DFT results

Q: What does LAK give for Na2ScBiSe2S2 (P2/m) (+1.5% biaxial strain in the (001) plane, other dimensions held)?
A: The hole mass (harmonic mean over directions) is 0.461 m_e and the median energy of the optical transitions is 4.804 eV.

Task: estimate the TASK result for BeCd3S4 (I-42m) (+2% uniaxial strain along [110], other dimensions held).
Answer: hole mass (harmonic mean over directions) 0.528 m_e

Q: What does DFT-PBEsol give for MgSnPAs (I2_12_12_1)?
A: The hole mass (harmonic mean over directions) is 0.196 m_e.

Q: What does r2SCAN+D3(BJ) give for Al6Se5S (P3m1) (under an applied pressure of 1.5 GPa)?
A: The hole mass (harmonic mean over directions) is 0.450 m_e.

Task: estimate the DFT-PBEsol result for Cu3NbS3Se (R3m).
Answer: hole mass (harmonic mean over directions) 0.678 m_e

Q: What does r2SCAN+D3(BJ) give for K2SI3Br3 (Fmm2) (+2.4% biaxial strain in the (001) plane, other dimensions held) (remark: doubtful)?
A: The hole mass (harmonic mean over directions) is 0.894 m_e.

Q: What does DFT-r2SCAN give for AgCNS (C2/c)?
A: The hole mass (harmonic mean over directions) is 1.358 m_e.

Q: What does DFT-HSE06 give for CsRbCu2SSe (Amm2) (remark: doubtful)?
A: The hole mass (harmonic mean over directions) is 0.683 m_e.

Q: What does DFT-PBEsol give for Mg3WN4 (C2/m)?
A: The hole mass (harmonic mean over directions) is 0.722 m_e.

Q: What does DFT (LDA) give for C17H22O5S (P1) (at 1.5 GPa) (remark: doubtful)?
A: The hole mass (harmonic mean over directions) is 4.837 m_e.

Task: estimate the r2SCAN+D3(BJ) result for Al5H9 (I4mm).
Answer: hole mass (harmonic mean over directions) 1.113 m_e and median energy of the optical transitions 5.157 eV

Q: What does DFT-PBEsol give for In2Ga3Al3P8 (P3m1)?
A: The hole mass (harmonic mean over directions) is 0.318 m_e.

Task: estimate the TPSS result for BP (P4_2/mnm).
Answer: hole mass (harmonic mean over directions) 0.391 m_e

Q: What does vdW-DF-cx give for PdSBr (C2/m) (remark: doubtful)?
A: The hole mass (harmonic mean over directions) is 1.381 m_e.

Task: estimate the mBJ result for gray Se (+4.5% [11-20]/[0001] shear strain).
Answer: hole mass (harmonic mean over directions) 0.542 m_e and median energy of the optical transitions 4.308 eV
Experiment gives unstrained Se (trigonal, P3121) a hole mass of 1.4 m_e (density-of-states).

Q: What does rVV10 give for C5H8BrIN2OSe (P-1) (remark: doubtful)?
A: The hole mass (harmonic mean over directions) is 3.684 m_e.